Within MS2, Ga2NiTa [P4/mmm] is found to have a density of states within about 0.2 eV of the Fermi energy of 0.495 states/eV per atom.
RuVTi2N4 [P-6m2] (at the lattice parameters of Ti2ZrRuN4) was studied in r2SCAN, where its density of states within about 0.2 eV of the Fermi energy equals 0.508 states/eV per atom.
CdAu2GeSe2Te2 [Fmm2] was studied in AM05, where its density of states within about 0.2 eV of the Fermi energy equals 0.124 states/eV per atom.
Hf4ZrNi5 [P4/mmm] was studied in PBEsol (remark: doubtful), where its density of states within about 0.2 eV of the Fermi energy equals 0.905 states/eV per atom.
1T-zirconium(IV) telluride (under uniaxial strain of +1% in the [11-20] direction) was studied in LDA, where its density of states within about 0.2 eV of the Fermi energy equals 0.312 states/eV per atom and its ⟨v_F⟩ equals 4.287 10⁵ m/s.
CoPt2 [I4/mmm] was studied in PBEsol, where its density of states within about 0.2 eV of the Fermi energy equals 0.960 states/eV per atom, its ⟨v_F⟩ equals 4.220 10⁵ m/s, its spin polarization around the Fermi energy equals -46.92 % and its max. atomic spin moment m_s equals 1.948 μB.
GaAgAu4 [Cmmm] (at the lattice parameters of Au4CuGa) was studied in r2SCAN, where its density of states within about 0.2 eV of the Fermi energy equals 0.300 states/eV per atom, its shear modulus (VRH average) equals 23.07 GPa, its modulus of elasticity (Hill average) equals 66.50 GPa, its Voigt-Reuss-Hill Poisson ratio ν_VRH equals 0.441, its polycrystalline P-wave velocity equals 3.640 km/s and its transverse sound velocity v_t of the polycrystalline aggregate equals 1.180 km/s.
Within MS0, TaTi3C2Al2 [Pmm2] (at the lattice parameters of TaTi3C2Si2) is found to have a density of states within about 0.2 eV of the Fermi energy of 0.748 states/eV per atom.